Computed values

H-covered Ru(0001) (θ = 1 ML, fcc sites), Sn atom (in C6H18N3Sn; bonded to 3 N, and to Ru of the surface) of reacted Sn(NMe2)4 (split into C6H18N3Sn (on Ru) and C2H7N (with H from the slab, with no bond to the surface)), surface coverage 0.99 nm⁻² / r2SCAN ΔSCF on r2SCAN+rVV10 geometries (remark: not checked against measurements; other products may be lower) / core-level Sn 3d5/2 binding-energy shift (relative to Sn bonded to 4 N in gaseous Sn(NMe2)4, after adding the adsorbate-free surface's work function): -1.22 eV / initial-state part of the Sn 3d5/2 shift (relative to Sn bonded to 4 N in gaseous Sn(NMe2)4, after adding the adsorbate-free surface's work function): 1.02 eV / final-state (screening) part of the Sn 3d5/2 shift (relative to Sn bonded to 4 N in gaseous Sn(NMe2)4, after adding the adsorbate-free surface's work function): -2.24 eV
Si(100)-(2×1), with one OH and one H on each dimer, and every OH on the same side of the row, Sn atom (in C6H19N3Sn; bonded to 3 N, and to Si of the surface) of reacted Sn(NMe2)4 (split into C6H19N3Sn (with H from the slab, on Si) and C2H6N (on Si)), coverage 0.85 per nm² / r2SCAN ΔSCF on r2SCAN+rVV10 geometries (remark: not checked against measurements; other products may be lower) / core-level Sn 3d5/2 binding-energy shift (relative to Sn bonded to 4 N in gaseous Sn(NMe2)4): -0.38 eV / initial-state part of the Sn 3d5/2 shift (relative to Sn bonded to 4 N in gaseous Sn(NMe2)4): 1.29 eV / final-state (screening) part of the Sn 3d5/2 shift (relative to Sn bonded to 4 N in gaseous Sn(NMe2)4): -1.67 eV
α-cristobalite SiO2(101) slab with 4.9 Si-bound CH3 per nm² of surface, Sn atom (in C4H12N2Sn, which has no bond to the surface; bonded to 2 N) of reacted Sn(NMe2)4 (split into C7H21N3Sn (with CH3 from the slab, with no bond to the surface) and C2H6N (on Si)), surface coverage 0.61 nm⁻² / r2SCAN ΔSCF on r2SCAN+rVV10 geometries (remark: not checked against measurements; other products may be lower) / core-level Sn 3d5/2 binding-energy shift (relative to Sn bonded to 4 N in gaseous Sn(NMe2)4): -1.33 eV / initial-state part of the Sn 3d5/2 shift (relative to Sn bonded to 4 N in gaseous Sn(NMe2)4): -0.73 eV / final-state (screening) part of the Sn 3d5/2 shift (relative to Sn bonded to 4 N in gaseous Sn(NMe2)4): -0.60 eV
hydroxylated rutile SnO2(110), with 4.7 terminal OH and 4.7 bridging OH per nm², surface Sn atom (bonded to 6 O; 2.0 Å below the surface's top heavy atom; one of 12 alike) / PBEsol ΔSCF on r2SCAN+rVV10 geometries (remark: its lab check passed, but had no case like this) / ΔBE(Sn 3d5/2) vs. the substrate peak: 0.09 eV